Computed values

the reaction CH3C(CH)NCCHN* → CH2C(CH)NCCHN* + H* on Co/Si-terminated CoSi2(110) was studied in harmonic transition-state theory on rev-vdW-DF2 (remark: this method missed its lab check on barriers), where its log10 of the forward rate coefficient in s⁻¹ at 200 °C equals 3.9, its log10 of the forward rate coefficient in s⁻¹ at 300 °C equals 5.3, its log10 of the forward rate coefficient in s⁻¹ at 400 °C equals 6.3 and its log10 of the backward rate constant in site⁻¹ s⁻¹ at 300 °C and unit coverages equals 9.6. the reaction Al(Me-amd)(C2H5)2* → Al(Me-amd)(C2H5)* + C2H5* on Al/Cu-terminated θ-CuAl2(101) (Me-amd: N,N'-dimethylacetamidinate) was studied in harmonic transition-state theory on RPBE//rev-vdW-DF2 (remark: the reactant is unbound in this method, so this means little), where its log10 of the forward rate coefficient in s⁻¹ at 200 °C equals 9.3, its log10 of the forward rate coefficient in s⁻¹ at 300 °C equals 9.9 and its log10 of the forward rate coefficient in s⁻¹ at 400 °C equals 10.3. Within harmonic transition-state theory on RPBE//rev-vdW-DF2, the reaction Ir(MeCp)(cod)* + O* → Ir(cyclo[C(CH2)CHCHCHCH])(cod)* + OH* on Ir(100) (cod: 1,5-cyclooctadiene) is found to have a log10 of the forward rate coefficient in s⁻¹ per surface site at 200 °C, for unit coverages of the reactants of 8.2, a log10 of the forward rate coefficient in s⁻¹ per surface site at 300 °C, for unit coverages of the reactants of 8.8 and a log10 of the forward rate coefficient in s⁻¹ per surface site at 400 °C, for unit coverages of the reactants of 9.3. the reaction (CH3)2NNH2* → CH3N(CH2)NH2* + H* on Rh(111) precovered with 9.9 CO per nm² (1.01 nm² cell) was studied in harmonic transition-state theory on r²SCAN+rVV10//rev-vdW-DF2 (remark: the same calculation in rev-vdW-DF2 missed its lab check on clean surfaces' barriers; the layer rearranges into a higher form than its reference, and a lower one may exist; the slab's lower magnetic state isn't used; may be too fast, as any rise to the separated fragments isn't counted), where its log10 of the forward rate coefficient in s⁻¹ at 200 °C equals 6.9, its log10 of the forward rate coefficient in s⁻¹ at 300 °C equals 8.2 and its log10 of the forward rate coefficient in s⁻¹ at 400 °C equals 9.1. Within harmonic transition-state theory on rev-vdW-DF2, the reaction N2H4* → NH2NH* + H* on Ru(0001) precovered with 9.8 CO per nm² (1.02 nm² cell) (remark: this method missed its lab check on clean surfaces' barriers) is found to have a log10 of the forward rate coefficient in s⁻¹ at 200 °C of 2.7, a log10 of the forward rate coefficient in s⁻¹ at 300 °C of 4.5, a log10 of the forward rate coefficient in s⁻¹ at 400 °C of 5.8 and a log10 of the backward rate constant in site⁻¹ s⁻¹ at 300 °C and unit coverages of -0.9. Within harmonic transition-state theory on optB88-vdW//rev-vdW-DF2, CCO* → CO* + C* on O/Mo(321) (O precoverage = 18.9 nm⁻²) (periodic surface cell of 1.11 square nanometres) (remark: the same calculation in rev-vdW-DF2 missed its lab check on clean surfaces' barriers; the surface itself rearranges; the layer rearranges into a lower form than its reference; an adsorbed state may be short-lived; the layer has a lower arrangement that the search missed; counts from the reactant's rearranged layer; may include a further rebuilding of the surface) is found to have a log10 of the forward rate coefficient in s⁻¹ at 200 °C of -3.9, a log10 of the forward rate coefficient in s⁻¹ at 300 °C of -0.8 and a log10 of the forward rate coefficient in s⁻¹ at 400 °C of 1.3. the elementary step Al(C₂H₅)₂* + RuCl₄* → Al(C₂H₅)₂Cl* + RuCl₃* on Al/Ru-terminated RuAl(110) was studied in harmonic transition-state theory on r²SCAN+rVV10//rev-vdW-DF2 (remark: the same calculation in rev-vdW-DF2 missed its lab check on barriers; the slab's lower magnetic state isn't used), where its log10 of the forward rate coefficient in s⁻¹ per surface site at 200 °C, for unit coverages of the reactants equals 8.1, its log10 of the forward rate coefficient in s⁻¹ per surface site at 300 °C, for unit coverages of the reactants equals 8.9, its log10 of the forward rate coefficient in s⁻¹ per surface site at 400 °C, for unit coverages of the reactants equals 9.5 and its log10 of the backward rate constant in site⁻¹ s⁻¹ at 300 °C and unit coverages equals 10.1. Within harmonic transition-state theory on rev-vdW-DF2, the reaction Al(CH3)2(Cp)* → Al(CH3)(Cp)* + CH3* on Al-terminated NiAl(100) (remark: this method missed its lab check on barriers; an adsorbate's ring lies on the surface, and has nearly left its metal) is found to have a log10 of the forward rate coefficient in s⁻¹ at 200 °C of 8.3, a log10 of the forward rate coefficient in s⁻¹ at 300 °C of 9.1, a log10 of the forward rate coefficient in s⁻¹ at 400 °C of 9.8 and a log10 of the backward rate constant in site⁻¹ s⁻¹ at 300 °C and unit coverages of 5.4. the dissociation of adsorbed SiCl₂CH₃ into adsorbed SiClCH₃ and Cl on Ni/Si-terminated NiSi(010) (b < a < c setting) was studied in harmonic transition-state theory on RPBE//rev-vdW-DF2, where its log10 of the forward rate coefficient in s⁻¹ at 200 °C equals 8.6, its log10 of the forward rate coefficient in s⁻¹ at 300 °C equals 9.3, its log10 of the forward rate coefficient in s⁻¹ at 400 °C equals 9.8 and its log10 of the backward rate constant in site⁻¹ s⁻¹ at 300 °C and unit coverages equals 4.4.